Simulation summary

When TiTa14V3C9 (P3) is calculated with DFT (r2SCAN), the mass density is 13.13 g cm⁻³, the cohesive energy is 8.01 eV atom⁻¹ and the D(EF) is 0.20 per eV per atom. We ran r2SCAN+rVV10 on Ca2AlVO6 (P21/c, No. 14) and found that its mass density is 4.15 g cm⁻³, its ΔE vs. competing phases is 25 meV atom⁻¹ and its cohesive energy is 6.20 eV atom⁻¹. We ran DFT (r2SCAN) on HfTaN2 (Pbcm, No. 57) and found that its mass density is 14.53 g cm⁻³, its ΔE vs. competing phases is 102 meV atom⁻¹, its cohesive energy is 7.51 eV atom⁻¹ and its D(EF) is 0.28 per eV per atom. When ZrSn2O6 (Pnnm, No. 58) is calculated with DFT (r2SCAN), the mass density is 6.33 g cm⁻³ and the cohesive energy is 5.72 eV atom⁻¹. When CuAu2Zn3 (P-3m1, No. 164) is calculated with DFT (r2SCAN), the mass density is 12.29 g cm⁻³, the ΔE vs. competing phases is 17 meV atom⁻¹, the cohesive energy is 2.68 eV atom⁻¹ and the D(EF) is 0.23 per eV per atom. We ran r2SCAN+rVV10 on Mn2SnTe4 (Pnma, No. 62) and found that its mass density is 5.78 g cm⁻³, its ΔE vs. competing phases is 55 meV atom⁻¹ and its cohesive energy is 3.28 eV atom⁻¹. When La2AsTe (R-3m, No. 166) is calculated with r2SCAN+rVV10, the mass density is 6.32 g cm⁻³, the ΔE vs. competing phases is -15 meV atom⁻¹, the cohesive energy is 5.40 eV atom⁻¹ and the D(EF) is 0.44 per eV per atom. When SrC3Br (P-3m1, No. 164) is calculated with DFT (r2SCAN), the mass density is 3.62 g cm⁻³, the ΔE vs. competing phases is 33 meV atom⁻¹, the cohesive energy is 5.95 eV atom⁻¹ and the D(EF) is 0.09 per eV per atom.